Simulation summary

[RPBE on r2SCAN geometries] tetragonal MoSi2 (space group I4/mmm), Cr-on-Si substitution (CrSi) (remark: not checked against measurements; may not be converged with the cell's size): solution energy (against bulk Cr and bulk Si) = 2.25 eV
[r2SCAN + T-matrix] cubic AlSb, C-on-Sb substitution (CSb), charge state -1 (remark: not checked against measurements; the defect's scattering is probably a little low; a charged defect's resonance can depend on the cell's size): lowest resonant phonon-scattering frequency (sharp or broad, from the scattering phase shifts) = 3.1 THz